Computed values

At the r2SCAN meta-GGA level, a Zn atom (bonded to 4 O; 3.83 Å from the defect) at an O vacancy holding one H (charge +1; as H on metal; the missing O was bonded to 1 In and 2 Zn; nearest metals Zn at 2.0 Å, In at 2.1 Å, Zn at 2.3 Å, Ga at 2.8 Å and Ga at 3.0 Å) in amorphous InGaZnO<sub>4</sub> (remark: such values missed their lab check; a learned potential made the glass) shows a quadrupole coupling C_Q of ⁶⁷Zn of 23.1 MHz and a field-gradient asymmetry η of 0.65. According to r2SCAN meta-GGA, a Zn atom (bonded to 4 O at 1.91 to 2.12 Å) in non-crystalline In–Ga–Zn oxide with [In]:[Ga]:[Zn] = 1:1:2 (defect-free, quenched sample 3) (remark: such values missed their lab check; a learned potential made the glass; the sign means little, as η is near 1) has a quadrupole coupling C_Q of ⁶⁷Zn of -16.8 MHz and a field-gradient asymmetry η of 0.99. According to HSE06 on r²SCAN geometries, a Zn atom (bonded to 5 O at 2.02 to 2.20 Å) in non-crystalline In–Ga–Zn oxide with [In]:[Ga]:[Zn] = 4:2:3 (defect-free, quenched sample 1) (remark: such values missed their lab check; a learned potential made the glass) has a quadrupole coupling C_Q of ⁶⁷Zn of 14.8 MHz. According to LAK on r²SCAN geometries, a Zn atom (bonded to 4 O; 3.54 Å from the defect) at an O vacancy holding two H (charge 0; as two H on metals; the missing O was bonded to 1 In and 3 Zn; nearest metals Zn at 1.9 Å, Zn at 2.1 Å, Zn at 2.3 Å, In at 2.6 Å and Zn at 3.1 Å) in non-crystalline In–Ga–Zn oxide with [In]:[Ga]:[Zn] = 1:1:4 (remark: such values missed their lab check; a learned potential made the glass) has a quadrupole coupling C_Q of ⁶⁷Zn of 30.4 MHz.